| Crystal | Symmetry | Case | Functional | Remark | Result |
|---|---|---|---|---|---|
| GaAl3P4 | P-43m | Hf on Ga's site, an ordered alloy | r2SCAN meta-GGA | - | hafnium Bader net charge at a total defect charge of +1 1.96 e |
| HfF4(-111) | - | top Hf atom (originally bonded to 6 F) carrying 3 Cl (the surface has 3 F fewer), 1.78 nm² cell | r2SCAN+rVV10 | a state may be metastable | Bader charge of the Hf atom 2.65 e; Σq_Bader over the ligands -1.81 e; outward movement of the Hf atom 0.08 angstrom; length of the shortest bond between Hf and a surface atom 2.04 angstrom; number of bonds anchoring the hafnium atom to the surface that remain 3 |